Calculated properties

When the initial uptake of bis(cyclopentadienyl)dimethylhafnium after the inhibitor trimethoxy(propyl)silane (100 Pa; a full layer wherever it stays) on bare Cu(111) versus amorphous SiO2 with 4.1 OH per nm² (precursor at 10 Pa) is calculated with transition-state theory on optB88-vdW//r²SCAN+rVV10 (no better than guessing on published processes) (remark: r2SCAN+rVV10 missed its lab check on sticking probabilities; first steps on ideal surfaces, not a film's selectivity; one patch of a glass that a learned potential made; the limits are for a further step that takes 1 s or no time; the slab has a lower form; this approach missed its lab check on selectivity; uptake on Cu(111) may be too high), the log10 uptake-rate ratio, Cu(111) over SiO2, at 150 °C (lower bound) is -11.8, the log10 uptake-rate ratio, Cu(111) over SiO2, at 250 °C (lower bound) is 19.4, the log10 uptake-rate ratio, Cu(111) over SiO2, at 350 °C (lower bound) is 16.2, the upper limit of log10(R_Cu(111)/R_SiO2) for uptake at 150 °C is -6.1, the upper limit of log10(R_Cu(111)/R_SiO2) for uptake at 250 °C is 24.2 and the upper limit of log10(R_Cu(111)/R_SiO2) for uptake at 350 °C is 20.3.